TiNb$_{4}$MoAl$_{2}$ intermetallic (space group P$\bar{4}$m2, #115)
functional: DFT (r2SCAN)
formation energy per atom: -0.23 eV atom⁻¹

LaScO$_{3}$ (lanthanum scandium oxide) (space group P4$_{2}$mc, #105)
functional: DFT (r2SCAN)
magnetization M: 0.00 μB/atom

ZnAl$_{2}$GeSb$_{4}$ (space group I$\bar{4}$2m, #121), carriers: both
functional: full matrix elements in PBEsol, on HSE06's bands
electron mobility μ$_{e}$ (full matrix elements): 1100 cm²/(V s)
hole mobility calculated with full matrix elements: 800 cm²/(V s)

CrSbSiO$_{6}$ (space group P$\bar{3}$1c, #163)
functional: r2SCAN+U
formation energy per atom: -2.26 eV atom⁻¹

In$_{2}$GaAlSiTe$_{4}$ (space group P1, #1), temperature: 600, bands: hse06, carriers: holes, doping: 19
functional: AMSET without the carriers' screening of phonons (r2SCAN's bands fitted to HSE06's, with spin-orbit coupling)
fraction of hole scattering due to polar phonons in the pure crystal at 600 K: 92 %
polar optical phonon scattering rate of holes in the pure crystal at 600 K: 71.0 per ps
σ (p = 10¹⁹ cm⁻³, 600 K, AMSET): 58 S/cm
AMSET-predicted Seebeck coefficient α at n$_{h}$ = 10¹⁹ cm⁻³ and T = 600 K: 348 uV/K

Cu3AuO2 (space group R-3m)
functional: r2SCAN+U
crystallographic density D$_{x}$: 8.26 g/cc
E$_{hull}$ (compound itself excluded from the hull): 109 meV/atom

Cu$_{2}$AsPS$_{2}$ (space group P3$_{1}$, #144)
functional: DFT (r2SCAN)
crystallographic density D$_{x}$: 4.53 g/cc
E$_{hull}$ (compound itself excluded from the hull): 37 meV/atom
crystal binding energy relative to isolated atoms: 3.56 eV atom⁻¹

Bi$_{3}$Sb (bismuth antimonide) (space group Im$\bar{3}$m, #229)
functional: r2SCAN+rVV10
elastic shear modulus: 23 GPa
Young's modulus E: 60 GPa